DFT results

NbRhNi (Amm2) | PET-OMat-S (machine-learned potential) | ΔH_f -0.33 eV/atom
Cd2Zn3MgS4Se2 (P1, No. 1) | HSE06 | ΔH_f -0.96 eV/atom
W3SeS (Cmcm) | PET-OMat-S (machine-learned potential) (remark: doubtful: it includes the strain energy of another functional's geometry) | ΔH_f 0.06 eV/atom
Cu4Zr3Sc (P4/mmm, No. 123) | r²SCAN-L (remark: doubtful: it includes the strain energy of another functional's geometry) | ΔH_f -0.13 eV/atom
RuB (Immm) | MACE-MPA-0 (machine-learned potential) | ΔH_f -0.30 eV/atom
AlGaIn3As3Sb2 (Cm, No. 8) | PBEsol | ΔH_f -0.16 eV/atom
Zr3Pt3AlGa2 (Amm2) | optB88-vdW (remark: doubtful: it includes the strain energy of another functional's geometry) | ΔH_f -1.01 eV/atom
VZr2S4Te2 (Cm, No. 8), freestanding sheet, 1 layer | GAM (remark: doubtful: it includes the strain energy of another functional's geometry) | ΔH_f -0.67 eV/atom
Zr2Ge (I4/mcm, No. 140) | MS2 (remark: doubtful: it includes the strain energy of another functional's geometry) | ΔH_f -0.84 eV/atom
Cu4Co3 (Imm2, No. 44) | r²SCAN+rVV10 (remark: doubtful: it includes the strain energy of another functional's geometry) | ΔH_f 0.12 eV/atom
TaHfZr2C2N2 (C2/m, No. 12) | r2SCAN | ΔH_f -1.41 eV/atom
Mo3Ti4 (Cm, No. 8) | LDA (remark: doubtful: it includes the strain energy of another functional's geometry) | ΔH_f -0.10 eV/atom
HfTaIr6 (Fm-3m) | revTPSS (remark: doubtful: it includes the strain energy of another functional's geometry) | ΔH_f -0.76 eV/atom
W3TaSe8 (Pmm2, No. 25) | r²SCAN+rVV10 (remark: doubtful: it includes the strain energy of another functional's geometry) | ΔH_f -0.68 eV/atom
Mg2CdHgSe4 (P3m1) | r2SCAN | ΔH_f -0.98 eV/atom
Zn2Ag8SrBa (P-6m2, No. 187) | HSE06 | ΔH_f -0.18 eV/atom
RhLa2CaO6 (R-3, No. 148) | PBEsol | ΔH_f -2.61 eV/atom
V2PbSrBaO8 (R3m, No. 160) | PBEsol | ΔH_f -2.60 eV/atom
Au4Mg6Ba (P-6m2, No. 187) | vdW-DF3-opt1 (remark: doubtful: it includes the strain energy of another functional's geometry) | ΔH_f -0.59 eV/atom
Cd8O2Se5S (P1, No. 1) | HSE06 | ΔH_f -0.80 eV/atom
Au2Ag2Sn (C2/c) | PBEsol | ΔH_f -0.09 eV/atom
SrCu3Ge2 (C2/m) | HSE06 (remark: doubtful: it includes the strain energy of another functional's geometry) | ΔH_f -0.26 eV/atom
ZrOsFeSn (P-43m) | r²SCAN+rVV10 | ΔH_f -0.18 eV/atom
Y2MgS3 (I4/mmm, No. 139) | MACE-MPA-0 (machine-learned potential) | ΔH_f -1.76 eV/atom
Mg6Se2STe3 (P31m, No. 157) | LDA (remark: doubtful: it includes the strain energy of another functional's geometry) | ΔH_f -1.05 eV/atom
Fe2Sr2Ca3BaO12 (P-4, No. 81) | PBEsol | ΔH_f -2.11 eV/atom
MgIrO4 (P21/c) | MACE-MPA-0 (machine-learned potential) | ΔH_f -1.47 eV/atom
Nb2Sn3S6Se4 (Cm), sheet, 1 layer | rVV10 | ΔH_f -0.53 eV/atom
K3F2Br (Immm, No. 71) | r2SCAN | ΔH_f -2.62 eV/atom
Zn3HgS4 (Amm2, No. 38) | PBEsol | ΔH_f -0.63 eV/atom
Y2GeMoO8 (I-4, No. 82) | BEEF-vdW | ΔH_f -2.74 eV/atom
SrCaIn2Al2Te4Se4 (P2) | PET-MAD-S 1.6+D3(BJ) (machine-learned potential) | ΔH_f -1.10 eV/atom